crystal; case; theory; strain-induced change in total energy [meV/atom]; uniaxial stress σ (positive in tension) [GPa]
vacancy-ordered double perovskite PbCs₂Cl₆; [111] axis strained by +2.25%, remaining dimensions unchanged; MACE-MPA-0 (machine-learned potential); 0.838; 0.327